Task: estimate the r2SCAN + harmonic transition-state theory result for F migration by the interstitial mechanism in V2N in P-31m (in the slowest direction, along [001]) (remark: not checked against measurements; reaching this path from the most stable site may cost more).
Answer: log10 of the diffusion coefficient in m²/s at 100 °C -34.5, log10 of the diffusion coefficient in m²/s at 400 °C -21.9, log10 of the diffusion coefficient in m²/s at 800 °C -16.1, diffusion activation energy Q (from the slope of the Arrhenius plot at 400 °C) 2.08 eV and log10 D<sub>0</sub> (D<sub>0</sub> in m²/s, T = 400 °C) -6.3

Task: estimate the rev-vdW-DF2 result for the step Si<sub>3</sub>H<sub>8</sub>* → SiH<sub>3</sub>SiHSiH<sub>3</sub>* + H* on EtCp-precovered CoSi(100) (Co/Si termination, 1.9 EtCp nm⁻²) (supercell area of 1.56 nm²) (remark: this method missed its lab check on clean surfaces' barriers; the barrier may be too high, as the path starts above the reactants' lowest state).
Answer: reverse activation barrier from the separately adsorbed products 0.95 eV and E<sub>TS</sub> relative to the gas-phase reactant -2.37 eV

Task: estimate the r2SCAN+rVV10 result for the reaction N2H4(g) + C2H5* → N2H3* + C2H6(g) (exchange with a surface group; the molecule's H atom bonds to the surface group's C atom, and the rest of the molecule stays on the surface) at a surface Ga atom on GaN(0001) with co-adsorbed H on surrounding sites (75% H coverage of the top-layer atoms, H bonded to a neighbouring Ga, lateral cell area 1.05 nm²).
Answer: d(H–C) at the TS (bond formed) 1.30 angstrom, TS bond length of the N–H bond that is cleaved 1.51 angstrom, TS bond length of the Ga–C bond that is cleaved 2.24 angstrom and lower bound on the size of the imaginary frequency along the reaction coordinate at the TS 965 cm⁻¹

Q: What does DFT (PBEsol) give for the band of the N-H stretch of weakly hydrogen-bonded NH bonded to two Si (one mode per cell) at the reacting site after the step Ru(chd)(CO)3 → Ru(chd)(CO)2* + CO (chd = 1,3-cyclohexadiene) on β-Si3N4(0001) with 6.0 NH2 and 6.0 NH per nm² (1.5 nm² cell) (remark: not checked against measurements; the product may have lower forms)?
A: The infrared intensity per cell for polarization perpendicular to the surface is 1.4 km/mol.

Q: What does r2SCAN with half a core hole give for an O atom (neighbours Zn at 1.83 Å (which has 3 O), In at 2.15 Å (6 O), In at 2.20 Å (6 O)) in amorphous InGaZnO4 of low density (4.75 g/cm³) (defect-free, quenched sample 8, 1 eV broadening, energy scale calibrated to ZnO's measured peak) (remark: not checked against measurements; a learned potential made the glass)?
A: The O K-edge absorption cross section at the 1st of 4 peaks is 1.06 Mb, the O K-edge XAS intensity at the top of peak 2 of 4 (as a cross section) is 0.92 Mb, the O K-edge absorption cross section at the 3rd of 4 peaks is 0.63 Mb and the O K-edge XAS peak cross-section (peak 4 of 4) is 0.54 Mb.

Task: estimate the r2SCAN+rVV10 result for the reaction Si-O + HBr → Si-Br + H-O of one molecule with one Si-O bond in amorphous Si-O-C network in which 9% of the atoms are C and none are H (model stoichiometry Si<sub>42</sub>C<sub>10</sub>O<sub>64</sub>) (after reaction, site: 1.67 Å Si–O bond selected for low product energy, Si coordinated by 4 O, leaving O by 2 Si, angle to the bond 133°) (remark: the glass is a bond-switching model).
Answer: distance between the attacked Si and the leaving O 3.08 angstrom, r(Si_attacked–Br_molecule) 2.22 angstrom, distance between the attacking molecule's bromine and the transferring hydrogen 2.62 angstrom and internuclear distance r from the migrating H to the leaving-group O 0.96 angstrom

Q: What does DFT (r2SCAN) give for a Zn atom (bonded to 4 O and 1 H; to 4 O without the defect; 1.90 Å from the defect) at an O vacancy holding one H (charge -1; as H on metal; the missing O was bonded to 2 Ga and 2 Zn; nearest metals Ga at 1.1 Å, Ga at 1.7 Å, Zn at 2.3 Å, Zn at 2.4 Å and Zn at 3.5 Å) in amorphous ternary oxide containing gallium and zinc in a mole ratio of 1 to 1 (remark: such values missed their lab check; a learned potential made the glass; metals trap two of the electrons)?
A: The ⁶⁷Zn quadrupolar coupling constant C_Q is 11.0 MHz and the asymmetry parameter η of the electric field gradient tensor is 0.17.

Task: estimate the DD-PBE0 on HSE06 geometries result for interstitial K in α-quartz SiO2 in P3221 (charge 0, spin 1/2, about C1 symmetry, nucleus: O with 2 Si at 1.60 to 1.75 Å and 1 K at 2.76 Å, 1.75 Å from the atom with the most spin) (remark: this charge is never the stable one).
Answer: isotropic hyperfine interaction with the oxygen-17 nucleus -120 MHz, axial component of the ¹⁷O hyperfine tensor, (A∥ − A<sub>iso</sub>)/2 -19.3 MHz, C<sub>Q</sub>(¹⁷O) -4.10 MHz and net unpaired spin inside the atomic Voronoi polyhedron 0.132 electrons